DFT results

rhombohedral ordered Cd0.5Zn0.5S (R3m, no. 160), same cell size and shape as CdZnSe2 by PBEsol → computed band-gap energy 0.91 eV
monoclinic PbHg3Se2Te2 (Pm, no. 6) by WC → computed band-gap energy 0.23 eV
InGaAl2S5O (P1), +3% biaxial strain in the (001) plane, other dimensions held by HSE06 → computed band-gap energy 1.98 eV
orthorhombic ordered Hf0.75Zr0.25O2 (Amm2, no. 38), (001) biaxial strain, ε = +1.6% by optB88-vdW → computed band-gap energy 4.15 eV
rhombohedral LiTaO3 (lithium metatantalate) (R-3c, no. 167), (0001) biaxial strain, ε = +3% by r2SCAN → computed band-gap energy 3.61 eV [expt.: unstrained LiTaO3 (R3c): band gap 4.7 eV]
W4S3Se5 (P3m1), +2% biaxial strain in the (0001) plane, other dimensions held by optB86b-vdW → computed band-gap energy 0.45 eV
rhombohedral Zn2SnHfO6 (R3, no. 146) by mBJ → computed band-gap energy 4.38 eV
BeCo3O4 (P3m1), on the lattice of BeMg3O4 by PBEsol → computed band-gap energy 0.00 eV
hexagonal trisodium phosphide by HSE06 → computed band-gap energy 1.04 eV
monoclinic YSc4In3N8 (Pm, no. 6), +2% (001) biaxial strain, out-of-plane dimension fixed by HSE06 → computed band-gap energy 2.25 eV
tetragonal Ni5Cd4Ga (P4/m, no. 83) by LDA → computed band-gap energy 0.00 eV
SnSiO4 (Cmmm), Pm order with 67% unlike pairs by HSE06 → computed band-gap energy 4.02 eV